## YTi0.625Al0.375O3 (space group Pnma), random alloy
r²SCAN+U results
mixing enthalpy ΔH_mix: 15.0 meV/atom
mixing enthalpy interaction parameter: 0.321 eV per shared site
total spin moment per atom: 0.12 Bohr magnetons per atom
theoretical density: 5.28 g/cm³
V/V_Vegard − 1: 0.5 %

## Li2O2 (space group C2/m), Cl on O's site
r²SCAN with HSE06 band edges results
N_unpaired (q = +1): 0.00
N_unpaired (q = 0): 1
N_unpaired (q = -1): 0.00

## GeMg6O8 (space group Fm-3m), O-site Cl (Cl(O)), Wyckoff 24e, fractional coordinates (0.23, 0, 0), defect formation energy minimized over allowed chemical potentials
r²SCAN with HSE06 band edges results
remark: further charges may be stable
formation energy ΔEf with the Fermi level at the center of the bandgap: 1.82 eV

## Ti6SiN4 (space group Cmcm), (130) surface, ending in half a plane of Si over Ti
r2SCAN results
electron work function: 3.5 eV

## beta-Si3N4 (space group P63/m), Ge on Si's site next to Si on N's site
r2SCAN results
remark: Ge_Si–Si_N(0) can rearrange into a lower defect; Ge_Si–Si_N can rearrange into a lower defect
metastable E(0/-1) - E_VBM: 1.62 eV

## Y5Ir1.5Rh0.5In4 (space group Pbam), random alloy
r2SCAN results
volume per atom: 24 Å3/atom

## monoclinic O2Zr, Y-Mg pair (Y(Zr)–Mg(Zr))
PBE0 results
E(0/-1) - E_VBM: 1.48 eV
E(-1/-3) - E_VBM: 1.97 eV

## FeSbTe (space group P21/c)
r2SCAN results
NN Fe–Sb separation: 2.55 Å
NN Fe–Te separation: 2.57 Å

## MgGeP2 (space group I-42d), (001) surface, ending in half a plane of P over MgGe, from the bulk band edges
HSE06 results
ionization energy: 5.9 eV

## Al3GaN4 (space group Pmn2_1), Ga-site Si (Si(Ga))
HSE06 results
E(+1/0) - E_VBM: 4.91 eV
E_CBM - E(+1/0): 0.06 eV

## Pb2SmAl3O8 (space group Pn-3m), Zr on Sm's site
r²SCAN with HSE06 band edges results
remark: further charges may be stable; The perfect crystal gains by a distortion that a defect or a carrier set off in another calculation, so it is probably unstable at 0 K, and these numbers are for the undistorted form
emission linewidth at 300 K for hole capture by the 0 charge state: 0.59 eV

## zinc-blende AlAs, V(Al)-mediated Sn(Al) diffusion, q=-2
r2SCAN results
migration barrier for 3D percolation: 1.97 eV
highest TS energy among impurity hops: 1.75 eV